Computed values

RPBE//rev-vdW-DF2 gives bond cleavage in CHCHCHC* to yield CHCHC* and CH* on the Si-terminated TiSi(210) slab (bulk cell with b < c < a) an energy barrier for the surface reaction from the adsorbed initial state of 1.73 eV.
HSE06-D3//r²SCAN+rVV10 predicts that MoOCl4 on clean anatase TiO2(101) (coverage 0.86 per nm², reacted: split into MoOCl3 (on O and Ti) and Cl (on Ti), 1 Mo-Cl bond opened) (remark: not checked against measurements; other products may be lower) has a reactive adsorption energy E_ads vs. gas-phase adsorbate (more negative = stronger binding) of -1.98 eV.
RPBE//r²SCAN+rVV10 predicts that the etch step *RuO + *F → RuOF(g) (the Ru is an adatom, and takes F from the terrace) on Ru(0001) with a terrace F coverage of 8.9 nm⁻² (lateral cell area of 1.01 nm²) (remark: not checked against measurements; a structure isn't fully relaxed; its electronic state is in doubt; the open-shell product is less sure) has an overall barrier including desorption (largest rise from any state to a later one) of 3.20 eV.
harmonic transition-state theory on rev-vdW-DF2 predicts that *SiF3N(CH3)2 → *SiF2N(CH3)2 + *F on the Co/Si-terminated CoSi(100) facet (remark: this method missed its lab check on barriers) has a decadic logarithm of the forward rate coefficient in s⁻¹ at 200 °C of 4.5, a decadic logarithm of the forward rate coefficient in s⁻¹ at 300 °C of 5.8, a decadic logarithm of the forward rate coefficient in s⁻¹ at 400 °C of 6.7, a log10 of the reverse reaction rate per site in s⁻¹ at unit coverages and 300 °C of -0.7 and a log10 of the reactive sticking coefficient at 300 °C of -5.1.
LDA on r²SCAN+rVV10 geometries predicts that a free-standing (111) film of 5 cation layers cut from polar orthorhombic (Pca21) ZrO2 (polar axis c, with 4 × (O added as a peroxide) on each face per 46 Å² cell) (remark: not checked against measurements) has a bulk energy difference ΔE, parent phase minus monoclinic (P21/c) phase of 40.1 meV per cation and a vacuum level step across the film (positive-polarization side minus negative-polarization side) of -1.10 eV.
one-shot HSE06 on r²SCAN+rVV10 orbitals and geometries predicts that an m-Hf0.5Zr0.5O2 (-101) slab in vacuum (P21/c, 8 cation layers) (Hf and Zr occupying alternate planes, -1.5% equibiaxial strain, adsorbate-free) (remark: not checked against measurements; the k-mesh can miss a band edge) has a mean electron affinity χ of the two faces, referenced to the bulk conduction band minimum of 2.22 eV.
LDA predicts that Sc-doped rutile TiO2 with 2 Sc replacing Ti and 1 O vacancy per 8 formula units (+2% biaxially strained (001) film, most stable arrangement identified, orthorhombic Imm2, axes as in ideal rutile, taking a ≤ b) (remark: not checked against measurements) has a lattice parameter a of 4.690 Å, a b-axis lattice constant of 4.690 Å, a lattice parameter c of 2.986 Å, a volume per formula unit of 32.79 Å³ and a largest deviation of α, β or γ from 90° of 3.3 degrees.
PBEsol gives TiO2 (anatase, 8 f.u.) with Ti partially replaced by 1 Ca and 2 Ta (minimum-energy configuration among those examined, symmetry P1, at zero applied stress) (remark: not checked against measurements) a computed electronic band gap of 2.12 eV.
binary-encounter-Bethe (BEB) theory on Hartree-Fock orbitals with an ωB97M-V threshold gives gaseous Al(SiH3)Cl (name: chloro(silyl)aluminium) (remark: not checked against measurements) a maximum total electron-impact ionization cross section of 11.2 Å² and an electron energy at the ionization cross section maximum of 58 eV.
r²SCAN+rVV10 predicts that ZrO2:Ti (6.25 cat%) in the monoclinic P21/c phase (epitaxially strained to the (001) plane of the polar phase at 0% biaxial strain, in its own lowest-energy orientation, single Zr30Ti2O64 SQS) has a cell angle beta of 98.6 degrees, a V per cation of 34.45 Å³ and a mean in-plane stress (tensile positive) of -0.2 GPa.
r²SCAN+rVV10 gives the reaction Cl* + H* → HCl(g) (recombinative desorption) at the two atoms of one dimer (Ge-Cl and Ge-H) on Ge(001)-2×1, otherwise covered with H, at −3.0% in-plane strain (2.41 nm² slab cell) (remark: not checked against measurements) a ΔE_rxn (separated products) of 2.09 eV, an E_rxn, adsorbed final state, no desorption of 1.78 eV and a desorption energy of the gaseous product of 0.31 eV.
PBEsol ΔSCF on r²SCAN+rVV10 geometries predicts that a C atom (bonded to O and 2 C; one of 4 alike) of gaseous bis(acetylacetonato)tin (Sn(acac)2) (free molecule) has a C 1s ionization potential (IP, relative to vacuum, aligned to one experimental line) of 292.25 eV and a C 1s core-level shift with respect to C bound to 4 H atoms in gaseous CH4 of 1.41 eV.
r²SCAN+rVV10 gives one Au atom on free-standing pristine monolayer 1T-HfSe2 (where it lands) a Bader charge of Au of -0.24 e, a d_min(Au–Se) of 2.42 Å and a d_min(Au–Hf) of 2.73 Å.
HSE06 on r²SCAN geometries predicts that a metal with a share of the trapped electrons at an O vacancy (charge 0) in amorphous InGaZnO_x (In/Ga/Zn molar ratio 1/2/1) (remark: such values missed their lab check; a learned potential made the glass; some sites include a lasting rearrangement of the glass) has an arithmetic mean of the unsigned ⁷¹Ga quadrupole couplings C_Q (eQV_zz/h) at 19 such gallium sites of 18.8 MHz, a ⁷¹Ga QCC magnitude (C_Q), min. of 19 sites where the metal is Ga of 6.4 MHz, a maximum absolute ⁷¹Ga quadrupolar coupling constant C_Q among 19 sites where that atom is Ga of 28.5 MHz and a standard deviation (1σ) of the magnitude of the ⁷¹Ga quadrupolar coupling constant C_Q over 19 sites where that atom is Ga of 6.4 MHz.
r²SCAN with HSE06 band edges predicts that arsenic in an interstitial position in wurtzite ZnO (best-case growth conditions for incorporation, μ_As = 0 eV with the elemental standard state as zero) (remark: a lower state may be missing; not checked against measurements) has a ΔEf(q = +2) with the Fermi energy at the VBM of 0.84 eV, a ΔEf(q = +1) with the Fermi energy at the VBM of 2.61 eV, a ΔEf(q = 0) with the Fermi energy at the VBM of 4.61 eV and a ΔEf(q = -1) with the Fermi energy at the VBM of 7.55 eV.
HSE06 predicts that a vacancy of Si in Si2N2O in Cmc21 (net spin 1 μB at charge -3 and 0 μB at charge -4) (remark: an unsure charge correction; such energies were too low in their lab check) has a vertical transition energy for radiative electron capture, initial charge state -3 of 1.17 eV, a vertical optical transition energy for electron ionization at q = -4 of 3.01 eV, a vertical emission energy for radiative hole capture at charge state -4 of 3.58 eV and an optical ionization energy (vertical) for hole detrapping from charge -3 of 5.43 eV.
r²SCAN + spin-orbit coupling + Boltzmann transport with a constant mean free path predicts that SnCa2Ge2 in P4/mbm (r2SCAN-optimized geometry) (remark: the same calculation in r2SCAN missed its lab check) has a 295 K ordinary Hall coeff. (low field, B along a, − for electrons, + for holes) of -0.740 ×10⁻¹⁰ m³/C, an ordinary weak-field Hall coefficient at 295 K with the field along the c axis (negative for electron-like carriers) of 7.26 ×10⁻¹⁰ m³/C and a 295 K ordinary Hall coeff. (low field, avg. over directions, − for electrons, + for holes) of 1.93 ×10⁻¹⁰ m³/C.
r²SCAN molecular dynamics predicts that the recoil ejection of F from the surface of bare TiN(100) + 22.4 F/nm² (outermost F atom with 1 F-Ti bond to the surface, 5.929 eV recoil along the outward surface normal, 0.71 nm² cell, 0 K, single trajectory) has a restoring force on the fluorine atom at t = 7.34 fs of 4.19 eV/Å, a restoring force on the fluorine atom at t = 16.66 fs of 2.89 eV/Å, a restoring force on the fluorine atom at t = 29.38 fs of 1.39 eV/Å, a restoring force on the fluorine atom at t = 42.86 fs of 0.53 eV/Å and a restoring force on the fluorine atom at t = 59.7 fs of 0.20 eV/Å.
r2SCAN predicts that P at the Σ5 (001) twist grain boundary in fcc Cu (one impurity atom per 0.64 nm²) (remark: not checked against measurements) has an E_seg^FS (substitutional site in bulk Cu → as-cleaved surface site, negative = bound) of -0.97 eV.
HISS gives rhodium in an interstitial position in monoclinic HfO2 in P2_1/c (N↑ − N↓ equivalent to 0 μB at q = +1 and 1 μB at q = 0) (remark: one charge is never the lowest (negative U); this method missed its lab check) a trap level Et − Ev (+/0) of 5.23 eV and a donor ionization energy (+/0) of 1.35 eV.
r²SCAN+rVV10 gives EtSH adsorbed on Si(100)-(2×1), with one NH2 and one H on each dimer, and every NH2 on the same side of the row (coverage 0.85 per nm², intact) a net Bader charge of the adsorbate of 0.00 e and a vacuum level shift ΔE_vac due to adsorption of -0.21 eV.
RPBE on rescaled PBEsol geometries predicts that the AlNi (430) surface in Pm-3m (vicinal of (110), no reconstruction, 2nd-lowest-energy step termination at mid-range μ in PBEsol, lowest CN = 8 (Ni), Al step excess of −0.5 atoms per period over bulk and terrace contributions) (remark: not checked against measurements) has a surface energy per unit area (chemical potentials midway between the pure elements' limits) of 1.70 J/m².
ωB97M-V/C-PCM//B3LYP-D4 predicts that the aqueous-phase reaction of the [BF3-F]⁻ anion with water to break the B-F bond (direct mechanism in pure water, no adduct, 3 extra explicit H2O) (remark: this method missed its lab check) has a free energy of the pre-reaction complex with respect to the isolated reactants at 25 °C of 22.5 kJ/mol, a ΔG‡ relative to separated reactants (B-O forming, B-F breaking, 25 °C) of 145.9 kJ/mol and a ΔG(separated reactants → product complex) at 25 °C of 41.0 kJ/mol.
ωB97X-D3(BJ) gives gaseous Mo(MeCp)⁺ (triplet, cation of: (methylcyclopentadienyl)molybdenum) a charge on the Mo atom from Hirshfeld population analysis (HPA) of 0.76 e, a MeCp Hirshfeld charge of 0.24 e, a Hirshfeld spin on Mo of 1.85 and a methylcyclopentadienyl Hirshfeld spin population of 0.15.